First-principles data

1. MgO, vanadium-on-Mg substitution, charge +1, spin 1, about D4h symmetry, nucleus: Mg with 6 O at 2.08 to 2.13 Å, 3.0 Å from the atom with the most spin, mean of 8 alike: DD-PBE0 on HSE06 geometries (remark: the isotropic part lacks core polarization) isotropic HFCC of magnesium-25 -0.36 MHz, ²⁵Mg axial hyperfine parameter b (A∥ = a + 2b) -0.17 MHz